Simulation summary

When a sheet of Hf2TiSe6 (R-3) (2 layers) is calculated with DFT (LDA) (remark: doubtful), the DOS near E$_{F}$ (about ±0.2 eV) is 0.138 states/eV per atom. We ran MACE-MPA-0+D3(BJ) (machine-learned potential) on Sn$_{4}$Se$_{3}$S$_{5}$ (Cm) and found that its volume is 23 A^3/atom. We ran DFT-PBEsol on rock-salt ZrN(110) surface (8.1 Å thick) and found that its surface energy σ is 2.9 J m-2. We ran DFT-PBEsol on a (001) film of CrP (about 9 Å thick, with As for the outermost P) and found that its DOS near E$_{F}$ (about ±0.2 eV) is 0.784 states/eV per atom, its spin polarisation near the Fermi level is -4.30 % and its maximum local spin moment is 1.715 μ_B. We ran PET-OMat-S+D3(BJ) (machine-learned potential) on 1T-SnSSe and found that its heat of formation is -0.4 eV per atom. When the (010) surface of TiSi (Cmmm) (18.8 Å film) is calculated with AM05, the workfunction is 3.6 eV. We ran vdW-DF-cx on Pd$_{3}$Ni(001) surface (C2/c) (8.8 Å thick) and found that its workfunction is 5.2 eV. We ran PBE+U on TiSiO$_{4}$(010) surface (Cmmm) (12.5 Å thick) (remark: doubtful: it includes the strain energy of another functional's geometry) and found that its surface energy σ is 1.1 J m-2.